First-principles data

Sc$_3$In$_2$GaN$_6$ (space group P$\bar{3}$m1) by rev-vdW-DF2 (remark: doubtful: it includes the strain energy of another functional's geometry) -> formation energy -0.99 eV per atom
ordered SrSe$_{0.25}$Te$_{0.75}$ (space group Cmmm) by MS2 (remark: doubtful: it includes the strain energy of another functional's geometry) -> formation energy -1.92 eV per atom
Sc$_3$RhNi$_2$ (space group P4/mmm) by r²SCAN -> formation energy -0.68 eV per atom
CsMgAuSe$_2$ (space group Cmme) by DFT-LDA (remark: doubtful: it includes the strain energy of another functional's geometry) -> formation energy -0.95 eV per atom
TiNbMn$_2$ (space group P4/mmm) by r²SCAN+rVV10 -> formation energy -0.11 eV per atom
Li3NbO4 (space group C2/m) by r²SCAN -> formation energy -2.57 eV per atom
Ge$_2$Sn$_3$S$_7$Se$_3$ (space group P3m1) by r²SCAN+D3(BJ) -> formation energy -0.42 eV per atom
Ni$_5$SiP (space group P4/mmm) by MACE-MPA-0 (machine-learned potential) -> formation energy -0.48 eV per atom
VTe2 (space group P-3m1) by rVV10 -> formation energy -0.24 eV per atom
Cu$_2$HgSiSe$_4$ (space group I$\bar{4}$2m) by GGA-PBEsol -> formation energy -0.28 eV per atom
InAlO$_3$ (space group Cmc2$_1$) by rVV10 -> formation energy -2.36 eV per atom
CuZnHgBS$_4$ (space group I$\bar{4}$) by MACE-MPA-0 (machine-learned potential) -> formation energy -0.39 eV per atom
HgZn$_3$SeTe$_3$ (space group Amm2) by MACE-MPA-0 (machine-learned potential) -> formation energy -0.42 eV per atom
ordered MgS$_{0.25}$Te$_{0.75}$ (space group Pmm2) by SCAN (remark: doubtful: it includes the strain energy of another functional's geometry) -> formation energy -1.13 eV per atom
CdAl2 (space group Fm-3m) by GGA-PBEsol -> formation energy 0.23 eV per atom
AuCu$_4$In (space group F$\bar{4}$3m) by HSE (remark: doubtful: it includes the strain energy of another functional's geometry) -> formation energy -0.04 eV per atom